| Crystal | Symmetry | Functional | Calculated band gap E_g [eV] | observed |
|---|---|---|---|---|
| BaO | F-43m | an optimally tuned hybrid with spin-orbit coupling | 4.27 | BaO (Fm-3m): band gap 4.2 eV (single crystal) |
| ScCuGe | F-43m | DFT-HSE06 | 0.00 | - |
| VSe | P6₃/mmc | HSE06+D3 | 2.56 | - |
| YScB₂O₆ | P-1 | DFT-HSE06 | 6.51 | - |
| NiAs-type MnSe | - | DFT-HSE06 | 2.20 | MnSe (NaCl type, Fm-3m): band gap 2.5 eV |
| Fe₃SnO₅F₃ | Pm | r²SCAN+U | 2.13 | - |
| KHgP | P6₃/mmc | HSE06 with spin-orbit coupling | 0.00 | - |
| D022-ordered CrNi₃ | - | DFT-r2SCAN | 0.00 | - |
| CaMn₂P₂ | I4/mmm | DFT-HSE06 | 0.72 | - |
| SrMgVF6 | Cccm | r²SCAN+U | 3.11 | - |
| SrCoMnN₂ | P1 | DFT-r2SCAN | 0.00 | - |
| Si₂OF₆ | R-3 | DFT-HSE06 | 9.43 | - |
| BAsO4 | Cc | DFT-HSE06 | 6.75 | - |
| L10 CrPt | P4/mmm | DFT-r2SCAN | 0.00 | - |
| LiLa3HfTiO9 | P-1 | DFT-HSE06 | 5.24 | - |
| Na₉In₆VS₁₆ | P2 | DFT-HSE06 | 2.41 | - |
| Cu₃GeO₅ | P-1 | DFT-r2SCAN | 0.97 | - |
| Mn₂InCrS₆ | C2/m | r²SCAN+rVV10 | 0.00 | - |
| Sr₂FeRuO₆ | Fm-3m | DFT-HSE06 | 2.31 | - |
| Ta2WO7 | Immm | r²SCAN+rVV10 | 0.00 | - |
| LiFe₂Ga₄ | P4/mmm | DFT-r2SCAN | 0.00 | - |
| GaTiTaO₆ | P4₂nm | r²SCANh | 3.26 | - |
| B2O2S | P-1 | DFT-r2SCAN | 4.18 | - |
| BeMo₂CN₂ | R3m | DFT-HSE06 | 0.00 | - |
| α-quartz SiO2 | P3221 | r²SCAN0 | 9.02 | band gap 9.0 eV (quartz, approximate) |
| V₃(PO₄)₂ | Cmce | r²SCAN+U | 2.96 | - |
| Cu₂NbO₃ | P-1 | DFT-r2SCAN | 0.00 | - |
| Gd2GeO5 | P21/c | DFT-HSE06 | 5.63 | - |
| cubic Ca₂Si | - | HSEsol | 0.97 | Ca2Si (Pnma): band gap 0.9 eV (298 K, from conductivity slope or optical absorption edge, not stated which) |
| PtIr₂O₆ | P2/m | DFT-r2SCAN | 0.00 | - |
| La₃Sc₂AlO₉ | P-3c1 | DFT-HSE06 | 6.05 | - |
| CuGePSe | R3m | DFT-HSE06 | 0.00 | - |